Benchmark for CuTi2O2(PO4)2 (P21/c)

Density. Calculations give 3.59 g/cm³ with r2SCAN+U, 3.62 g/cm³ with r2SCANh and 3.6 g/cm³ with DFT (r2SCAN). Measurements give 3.729 g/cm³ (α, powder, calculated from X-ray cell, X-ray diffraction).